Calculated properties

| Crystal | Symmetry | System | Method | Interatomic distance of the most elongated In-O neighbor pair at 0% strain in tension [Å] | Interatomic distance of the most elongated In-O neighbor pair at 1% strain in tension [Å] | Interatomic distance of the most elongated In-O neighbor pair at 2.5% strain in tension [Å] | Interatomic distance of the most elongated In-O neighbor pair at 5% strain in tension [Å] | Interatomic distance of the most elongated In-O neighbor pair at 7.5% strain in tension [Å] | Interatomic distance of the most elongated In-O neighbor pair at 10% strain in tension [Å] |
|---|---|---|---|---|---|---|---|---|---|
| In2O3 | Ia-3 | bixbyite-type structure, in tension along [110], other stresses relaxed | DFT-r2SCAN | 2.136 | 2.147 | 2.166 | 2.201 | 2.241 | 2.287 |